Task: estimate the r²SCAN+rVV10 result for the ligand transfer F* + NbCl5 → Cl* + NbFCl4, which hands Cl to a top Ga atom (originally bonded to 3 F and 2 O) on fluorinated β-Ga2O3(010) with 11.6 F/nm² (simulation cell with a 1.37 nm² cross-section parallel to the surface) (remark: the surface is metastable, as it has a lower form).
Answer: Cl-Ga distance at the transition state (a bond that the reaction forms) 2.22 Å, Nb-F distance at the transition state (a bond that the reaction forms) 1.98 Å, Nb-Cl distance at the transition state (a bond that the reaction breaks) 3.43 Å, F-Ga distance at the transition state (a bond that the reaction breaks) 2.00 Å and lower bound on the transition state's imaginary frequency 57 cm-1